First-principles data

Mo2Cu3Ni3 (P-6m2), +2.4% shear strain between [0001] and [11-20] | r2SCAN meta-GGA | mean nearest-neighbour distance 2.534 Å | d_min(Cu–first shell) 2.514 Å | first-shell Cu bond distance (max.) 2.663 Å
Ga2Al5Sb7 (R3m, rhombohedral), biaxially strained by +2% in the (0001) plane, cell otherwise fixed | r2SCAN meta-GGA | mean nearest-neighbour distance 2.690 Å | d_min(Ga–first shell) 2.675 Å | first-shell Ga bond distance (max.) 2.712 Å
CaSO4 (I41/a), on the lattice of CaSeO4 | DFT (PBEsol) | mean nearest-neighbour distance 1.671 Å | mean distance between the sulfur site and the 4 closest atoms 1.496 Å
MgCdAgInS4 (Cm), +3.6% shear strain between [001] and [010] | r2SCAN meta-GGA | mean nearest-neighbour distance 2.458 Å | d_min(Mg–first shell) 2.402 Å | first-shell Mg bond distance (max.) 2.514 Å
Ni8As2P (C2/m, monoclinic), biaxially strained by +1.6% in the (001) plane, cell otherwise fixed | r2SCAN meta-GGA | mean nearest-neighbour distance 2.289 Å | d_min(P–first shell) 2.242 Å | first-shell P bond distance (max.) 2.307 Å
LiLu2FeO6 (R-3, rhombohedral), 120-degree spiral spin configuration | DFT (PBEsol) | mean nearest-neighbour distance 1.918 Å
Hg4ZnSeTe4 (I-4m2, tetragonal), biaxially strained by +2% in the (001) plane, cell otherwise fixed | r2SCAN meta-GGA | mean nearest-neighbour distance 2.785 Å | d_min(Te–first shell) 2.720 Å | first-shell Te bond distance (max.) 2.875 Å
wurtzite magnesium telluride, sheared by +1.8% between the [1-100] and [11-20] axes | HSE06 hybrid DFT | mean nearest-neighbour distance 2.792 Å | d_min(Mg–first shell) 2.792 Å | first-shell Mg bond distance (max.) 2.801 Å
W3Ta7 (C2/m), on the lattice of Nb3Ta7 | r2SCAN meta-GGA | mean nearest-neighbour distance 2.834 Å | mean distance between the tungsten site and the 8 closest atoms 2.857 Å
C4N5Se3 (P-1, triclinic), biaxially strained by +2% in the (001) plane, cell otherwise fixed | r²SCAN+D3(BJ) | mean nearest-neighbour distance 1.476 Å | d_min(C–first shell) 1.317 Å | first-shell C bond distance (max.) 1.464 Å
Hf2TiW3C2 (P3m1), +2.25% biaxial strain in the (0001) plane, other dimensions held | r2SCAN meta-GGA | mean nearest-neighbour distance 2.381 Å | d_min(W–first shell) 2.145 Å | first-shell W bond distance (max.) 2.158 Å
GeBi2Se4 (R-3m, rhombohedral), biaxially strained by +1.6% in the (0001) plane, cell otherwise fixed | DFT (PBEsol) | mean nearest-neighbour distance 2.800 Å | d_min(Se–first shell) 2.703 Å | first-shell Se bond distance (max.) 3.028 Å
Hf4NbCN4 (R3m, rhombohedral), at the lattice parameters of Ti4NbCN4 | r2SCAN meta-GGA | mean nearest-neighbour distance 2.140 Å | mean distance between the hafnium site and the 6 closest atoms 2.149 Å
SrTaO3 (I4/mcm), +1.5% uniaxial strain along [110], other dimensions held | r2SCAN meta-GGA | mean nearest-neighbour distance 2.178 Å | d_min(O–first shell) 2.018 Å | first-shell O bond distance (max.) 2.048 Å
LuIn2BiTe4 (P2/m, monoclinic), at the lattice parameters of LaIn2BiTe4 | r2SCAN meta-GGA | mean nearest-neighbour distance 3.205 Å | mean distance between the lutetium site and the 6 closest atoms 3.108 Å
Bi2O3 (P-421c), +1% uniaxial strain along [110], other dimensions held | HSE06 hybrid DFT | mean nearest-neighbour distance 2.102 Å | d_min(O–first shell) 2.098 Å | first-shell O bond distance (max.) 2.360 Å
Zr3NbFe2 (P4/mmm), on the lattice of Ti3NbFe2 | r2SCAN meta-GGA | mean nearest-neighbour distance 2.621 Å | Zr-site bond distance averaged over the first neighbor shell 2.582 Å
CrPt3 (P6_3/mmc, hexagonal), at the lattice parameters of CrCo3 | DFT (PBEsol) | mean nearest-neighbour distance 2.386 Å | mean distance between the platinum site and the 12 closest atoms 2.426 Å
Mo4SeTe7 (P3m1, trigonal), biaxially strained by -3.6% in the (0001) plane, cell otherwise fixed | r²SCAN+rVV10 | mean nearest-neighbour distance 2.669 Å | d_min(Te–first shell) 2.694 Å | first-shell Te bond distance (max.) 2.703 Å
SrVS3 (Pm-3m, cubic), at the lattice parameters of SrSiS3 | r2SCAN meta-GGA | mean nearest-neighbour distance 2.520 Å | mean distance between the vanadium site and the 6 closest atoms 2.328 Å
GaCoF6 (R-3), +1.5% uniaxial strain along [0001], other dimensions held | r2SCAN meta-GGA | mean nearest-neighbour distance 1.903 Å | d_min(Ga–first shell) 1.901 Å | first-shell Ga bond distance (max.) 1.901 Å
Mg2PbCl6 (P-31m), +3% biaxial strain in the (0001) plane, other dimensions held | HSE06 hybrid DFT | mean nearest-neighbour distance 2.597 Å | d_min(Mg–first shell) 2.549 Å | first-shell Mg bond distance (max.) 2.549 Å
ZnAsP (I212121), on the lattice of CdAsP | r2SCAN meta-GGA | mean nearest-neighbour distance 2.420 Å | mean distance between the zinc site and the 4 closest atoms 2.677 Å
2H-VTe2 (P63/mmc), on the lattice of TaTe2 | r²SCAN+D3(BJ) | mean nearest-neighbour distance 2.728 Å | mean distance between the vanadium site and the 6 closest atoms 2.728 Å